Co2AlGe2 [C2/m, monoclinic]; PBEsol+DMFT; calculated band gap: 0.00 eV
orthorhombic InS, substitutional Ir impurity at the In site, 1/16 substitution; HSE06 (remark: doubtful: it includes the strain energy of another functional's geometry); substitution energy: 1.58 eV
Sr2IrCu3Ga4 [P-4m2, tetragonal], neutral Cu vacancy (4-fold site), 30-atom host supercell; BEEF-vdW; density of states within about 0.4 eV of the Fermi level: 0.501 states/eV per atom
In2AlNP2 [Imm2], (010) surface, 7.9 Å film; HSE06; calculated band gap: 0.85 eV
RbLi2F3 (100) surface [I4/mmm, tetragonal], d_slab = 5.8 Å; GW (G0W0@r²SCAN) (remark: doubtful); calculated band gap: 9.77 eV
Au4Ag3Sn2 (100) surface [C2/m, monoclinic], d_slab = 17.5 Å; LDA; density of states within about 0.2 eV of the Fermi level: 0.317 states/eV per atom
TaZn3 [P63/mmc], (0001) surface, 15.5 Å film; r²SCAN; work function: 4.29 eV
Cd2P2O7 [P-1, triclinic], neutral P vacancy (site 1 of 2), 44 atoms per supercell, pure elements as reference; HSE06; formation energy: 11.35 eV
TiFe2Rh, (110) surface slab, ca. 8 Å thick, outermost iron exchanged for manganese; BLYP (remark: doubtful); magnetic moment: 1.24 μB/atom
Cr2Ta2C3 [C2/m]; PBEsol+SOC; density of states within about 0.2 eV of the Fermi level: 0.480 states/eV per atom
V3RhAu [I4mm, tetragonal], substitutional Co impurity at the Rh site, 1/5 substitution; r²SCAN; lattice constant a: 3.034 Å; lattice constant c: 15.26 Å; mean distance from the doped site to its 13 nearest neighbours: 2.766 Å; change in volume per atom: -1.108 %
Ca2ZnNSb [P21/m, monoclinic]; PBEsol; volume: 21.2 Å³/atom
As2SSe2 [C2/m, monoclinic]; HSE06+D3(BJ); onset of strong absorption (10 per μm): 1.397 eV; reflectance at 589 nm: 57.05 %; refractive index at 589 nm: 6.091; extinction coefficient at 589 nm: 2.538; refractive index at 193 nm: 0.525; extinction coefficient at 193 nm: 1.814 [experimental value: As2SSe2 (amorphous): refractive index = 2.7 (at 1550 nm)]
SrCo2C2 [I4/mmm, tetragonal]; r²SCAN; density of states within about 0.4 eV of the Fermi level: 0.276 states/eV per atom
WPt8 (001) surface [I4/mmm, tetragonal], d_slab = 5.8 Å; PBEsol; density of states within about 0.2 eV of the Fermi level: 1.092 states/eV per atom
SrZrO3 [C2/c], (001) surface, 11.1 Å film; r²SCAN+D3(BJ); surface energy: 1.22 J/m2
Al5P4Sb [Cm], (010) surface, 5.9 Å film; r²SCAN; ionization potential: 5.62 eV
ZrCo4Ge6 (001) surface [I-42m, tetragonal], d_slab = 4.3 Å; HSE06; density of states within about 0.2 eV of the Fermi level: 0.451 states/eV per atom
Ca3NiIn3Ge2 [P-62m, hexagonal]; r²SCAN; lattice constant a: 7.328 Å; lattice constant c: 4.325 Å; density: 5.521 g/cm³; mean distance to the nearest neighbour: 2.881 Å; shortest distance between two atoms: 2.787 Å
KGeF2Cl (010) surface [P21/m, monoclinic], d_slab = 8.8 Å; HSE06; electron affinity: 1.94 eV
FrK2H3 [P-3m1, trigonal]; HSE06; volume: 26.5 Å³/atom
Ba2PtAl (11-20) surface [R3m, rhombohedral], d_slab = 4.4 Å; WC (remark: doubtful); density of states within about 0.2 eV of the Fermi level: 0.502 states/eV per atom
Yb3Cu4Si4 [C2/m], Al substituting for Si (6-fold site), 1 in 12; r²SCAN; substitution energy: 0.46 eV
MgY2N [P63/mmc, hexagonal], substitutional Co impurity at the Mg site, 1/8 substitution; r²SCAN; density of states within about 0.4 eV of the Fermi level: 0.623 states/eV per atom; spin polarisation near the Fermi level: -3.59 %; net spin moment of the cell: 5.905 μB; largest spin moment on one atom: 2.008 μB
LaY4Al5 [P4/mmm, tetragonal], neutral Y-on-Al antisite defect (14-fold site), 40-atom host supercell; r²SCAN; mean outward shift of the defect site's first shell of neighbours: 0.053 Å; largest shift of a host atom: 0.232 Å
Au2CuSn3 [P312, trigonal], neutral Cu vacancy, 36 atoms per supercell, pure elements as reference; PBEsol; formation energy: 0.27 eV
MnAu2Al [P63/mmc, hexagonal], neutral Al vacancy, 32-atom host supercell; PBEsol+DMFT; largest lasting moment of a d shell in the paramagnet: 3.953 μB; largest instantaneous moment of a d shell: 4.027 μB
ordered Sn0.25Ge0.75Se2 [C2, monoclinic], substitutional I impurity at the Se site (site 4 of 4), 1/24 substitution; HSE06; substitution energy: 1.21 eV
Y3Pd8Cu [Cm, monoclinic], neutral C in an interstitial position, 36 atoms per supercell, pure elements as reference; HSE06 (remark: doubtful: it includes the strain energy of another functional's geometry); formation energy: 1.23 eV
Cu2HgGeS3Se (010) surface [Cm, monoclinic], d_slab = 3.9 Å; HISS; ionization potential: 6.88 eV
WMo2S5Te [P3m1, trigonal], substitutional As impurity at the Te site, 1/7 substitution; LDA (remark: doubtful: it includes the strain energy of another functional's geometry); substitution energy: 0.11 eV
Ti6PdSb2 [P31m, trigonal]; r²SCAN; density of states within about 0.4 eV of the Fermi level: 0.832 states/eV per atom